Computed values

r²SCAN run on Mg2Au8Zn (Immm) finished: CIE 1976 lightness = 90, CIE a* = 1, colour coordinate b* = 9, C* value in CIELAB color space = 9
r²SCAN run on Sr3Al2MoO9 (P-3m1) finished: average QTAIM charge of Sr = 1.62 e, average QTAIM charge of Al = 2.60 e, average QTAIM charge of Mo = 2.83 e, average QTAIM charge of O = -1.43 e
r²SCAN+rVV10 run on C10H12AgAsF6N4 (C2/c) finished: E_above_hull = 196 meV/atom, cohesive energy = 4.59 eV atom⁻¹, calculated density = 2.40 g/cm^3
r²SCAN run on LaRuPF (P4/nmm) finished: R at λ = 450 nm = 36 %, R at λ = 550 nm = 46 %, R at λ = 633 nm = 44 %, R at λ = 650 nm = 43 %
r²SCAN+U run on Rb2Co(SeO4)2·6H2O (P21/c) finished: bulk modulus K = 26 GPa
r²SCAN+U run on vanadium(II) phosphate (P21/c) finished: effective mass of holes at an angle of 26° to [101] = 10 m_e, effective mass of holes at an angle of 9° to [10−1] = 23 m_e
r²SCAN run on SrMnCuGe2 (I-4m2) finished: atomic volume = 19.4 Å³ per atom
r²SCAN run on Ru2HfAl (P4/mmm) finished: ⟨ε2^inter⟩ (800–2500 nm) = 13
r²SCAN+rVV10 shifted to the HSE06 gap run on yttrium chloride (C2/m) finished: threshold energy for direct absorption of 1 per micrometer = 6.24 eV, computed optical absorption onset relative to Eg = 0.32 eV, threshold energy for direct absorption of 10 per micrometer = 6.45 eV, direct absorption coefficient at 589 nm = 0.00 per μm, limiting efficiency of a 0.5-micrometre-thick solar cell based on the direct absorption spectrum = 0.0 %
r²SCAN run on LaCoIn4 (Pmma) finished: free-carrier plasma frequency = 1.73 eV, vF,rms = 3.01 ×10⁵ m/s, ρ·λ = 59.3 ×10⁻¹⁶ Ω m², ħω_p,min = 1.60 eV, largest intraband plasma frequency = 1.91 eV, resistivity–mean free path product along the best axis = 51.2 ×10⁻¹⁶ Ω m²
r²SCAN+rVV10 run on C24H22Mn3N28 (C2) finished: atomic volume = 11.1 Å³ per atom
r²SCAN run on Gd2YMg3Rh2Cu (Amm2) finished: atomic volume = 20.9 Å³ per atom